{"compound": "CrNi5C2N2", "space_group": "No. 8", "system": "under an applied pressure of 6 GPa", "method": "r²SCAN", "cell parameter a [Å]": 9.479, "b [Å]": 2.694, "lattice constant c [Å]": 6.682, "calculated density [g/cm^3]": 7.760, "avg. NN distance rNN [Å]": 1.926, "distance from nitrogen to the closest atom in its first coordination shell [Å]": 1.892}
{"compound": "WO3", "space_group": "No. 60", "system": "-3% biaxial strain parallel to (001)", "method": "HSEsol", "theoretical smallest direct gap [eV]": 2.725, "expt.": "unstrained WO3 (P21/c): smallest direct gap = 3.5 eV (direct optical gap, photoelectrochemical)"}
{"compound": "UMn2Ge2", "space_group": "I4/mmm", "system": "+3.6% biaxial strain in the (001) plane", "method": "HLE17", "electronic DOS in a window of about ±0.2 eV centered on the Fermi energy [states/eV per atom]": 0.632, "spin polarization near the Fermi level [%]": -32.41, "maximum atom-resolved spin moment [μB]": 3.638}
{"compound": "Ti8AgAuAl6", "space_group": "No. 139", "system": "lattice fixed to that of Ti8AgAuGa6", "method": "r²SCAN", "electronic DOS in a window of about ±0.4 eV centered on the Fermi energy [states/eV per atom]": 0.833}
{"compound": "Co3Cu2", "space_group": "No. 166", "method": "PBEsol", "ΔHf [eV atom⁻¹]": 0.06}
{"compound": "V2Pd3Pt3", "space_group": "No. 47", "method": "SevenNet-0 (machine-learned potential)", "min. optical phonon freq. at Γ (imag. as negative) [cm-1]": 62.68}
{"compound": "Y2Co5Sb2", "space_group": "No. 123", "method": "PBEsol", "electronic DOS in a window of about ±0.2 eV centered on the Fermi energy [states/eV per atom]": 0.933, "spin polarization near the Fermi level [%]": -63.53, "Hill shear modulus [GPa]": 28.58, "aggregate Young's modulus Y (VRH) [GPa]": 79.32, "elastic modulus C11 [GPa]": 141.5, "elastic modulus C12 [GPa]": 99.83}
{"compound": "As5P", "system": "two-dimensional structure", "method": "HSE06", "theoretical energy band gap [eV]": 0.78}
{"compound": "NiRu6Al", "space_group": "P4/mmm", "method": "HSE06", "theoretical energy band gap [eV]": 0.00}
{"compound": "MgZnSe2", "space_group": "No. 123", "method": "WC", "min. optical phonon freq. at Γ (imag. as negative) [cm-1]": -36.45}
{"compound": "WMo2S5Te", "space_group": "P3m1", "method": "rev-vdW-DF2", "Hill shear modulus [GPa]": 39.47, "aggregate Young's modulus Y (VRH) [GPa]": 95.65, "elastic modulus C13 [GPa]": 15.46, "elastic modulus C33 [GPa]": 47.76, "elastic modulus C44 [GPa]": 18.27, "Poisson's ratio (Voigt–Reuss–Hill average)": 0.212}
{"compound": "TaHf2Cr4Mo", "space_group": "Pmmm", "method": "MACE-MPA-0 (machine-learned potential)", "Hill shear modulus [GPa]": 57.92, "aggregate Young's modulus Y (VRH) [GPa]": 153.8, "Poisson's ratio (Voigt–Reuss–Hill average)": 0.327, "polycrystalline longitudinal sound velocity [km s⁻¹]": 4.467, "transverse elastic wave velocity in the polycrystal [km s⁻¹]": 2.264, "θD from elastic constants [K]": 303.2}